First-principles data

Na2HgGeO4 (Pmm2, no. 25) was studied in PBEsol, where its density ρ equals 6.665 g/cm3, its average nearest-neighbor distance equals 2.095 Å, its cell length a equals 2.966 Å, its lattice parameter b equals 4.297 Å, its lattice constant c equals 7.491 Å and its average distance from the Hg site to its 6 nearest neighbors equals 2.397 Å. PbCdS2 (R3m, no. 160) was studied in LDA, where its density ρ equals 5.658 g/cm3, its average nearest-neighbor distance equals 2.566 Å, its cell length a equals 4.114 Å, its lattice constant c equals 23.05 Å and its mean first-shell distance at the S site equals 2.602 Å. In3Ga2AlSb6 (P3m1, no. 156) (P3m1 order with 25% unlike pairs) was studied in PBEsol, where its density ρ equals 5.422 g/cm3, its average nearest-neighbor distance equals 2.706 Å, its cell length a equals 4.475 Å and its lattice constant c equals 43.84 Å. Within PBEsol, ordered Sc0.25In0.75N (Cm, no. 8) is found to have a density ρ of 6.098 g/cm3, an average nearest-neighbor distance of 2.126 Å, a cell length a of 12.80 Å, a lattice parameter b of 3.532 Å, a lattice constant c of 6.100 Å and an angle β between the conventional lattice vectors a and c of 118.4 °.